formula	case	theory	remark	¹⁷O Fermi contact term [MHz]	¹⁷O hyperfine principal value (smallest in magnitude) [MHz]	¹⁷O hyperfine principal value (intermediate in magnitude) [MHz]	¹⁷O hyperfine principal value (largest in magnitude) [MHz]
amorphous InGaZnO4 (a-InGaZnO4)	O atom (neighbours Zn at 1.96 Å (which has 4 O), In at 2.15 Å (5 O), In at 2.16 Å (5 O), Zn at 2.36 Å (6 O); H at 2.26 Å; 2.26 Å from the defect) at interstitial H (charge 0; as H on metal; nearest metals Zn at 1.7 Å, Zn at 1.8 Å, In at 2.4 Å, Zn at 2.5 Å and In at 3.2 Å)	HSE06 on r2SCAN geometries	a learned potential made the glass; this form is never the stable one in HSE06	-32.0	0.0	0.0	-97.0
amorphous In-Ga-Zn oxide (In:Ga:Zn = 1:2:1)	O atom (neighbours Ga at 1.83 Å (which has 3 O), Zn at 1.88 Å (4 O), In at 2.08 Å (5 O); 3.28 Å from the defect) at an O vacancy (charge +1; the missing O was bonded to 2 Ga and 1 Zn; nearest metals Zn at 1.8 Å, Ga at 1.9 Å, Ga at 2.3 Å, Ga at 2.9 Å and Ga at 3.6 Å)	HSE06 on r2SCAN geometries	not checked against measurements; a learned potential made the glass; this form is never the stable one in HSE06	-60.4	-51.4	-52.0	-77.8